{"compound": "MgAl2SiN4", "space_group": "I-42m, No. 121", "method": "r2SCAN+rVV10", "volume [A^3/atom]": 10}